First-principles data

C-type yttrium oxide, substitutional chlorine impurity at the oxygen site, charge -1, spin 1, about C1 symmetry, nucleus: Y with 6 O at 2.23 to 2.36 Å, 5.45 Å from the atom with the most spin by PBEsol on HSE06 geometries (remark: hardly checked against measurements for such a metal; the orbital term is left out, and may be large; the isotropic part lacks core polarization) -> isotropic hyperfine constant a of yttrium-89 -10.4 MHz, anisotropic ⁸⁹Y hyperfine parameter b (A∥ = a + 2b) -1.26 MHz
anatase titanium dioxide [I41/amd, tetragonal], substitutional yttrium impurity at the titanium site next to a substitutional nitrogen impurity at the oxygen site, charge -1, spin 1/2, about C2v symmetry, nucleus: Y with 5 O at 2.12 to 2.24 Å and 1 N at 2.34 Å, part of the defect, 2.34 Å from the atom with the most spin by r²SCAN on HSE06 geometries (remark: this charge is never the stable one; the isotropic part lacks core polarization) -> isotropic hyperfine constant a of yttrium-89 3.43 MHz, anisotropic ⁸⁹Y hyperfine parameter b (A∥ = a + 2b) -0.76 MHz
wurtzite AlN [P63mc], Y on Al's site next to Zn on Al's site, charge +1, spin 1, about C1 symmetry, nucleus: Y with 5 N at 2.14 to 2.86 Å, part of the defect, 2.18 Å from the atom with the most spin by HSE06 (remark: the isotropic part lacks core polarization) -> isotropic hyperfine constant a of yttrium-89 -11.4 MHz, anisotropic ⁸⁹Y hyperfine parameter b (A∥ = a + 2b) -5.59 MHz